Calculated properties

MgSeO3 (space group Pnma), (001) surface / r2SCAN / surface energy: 0.35 J/m²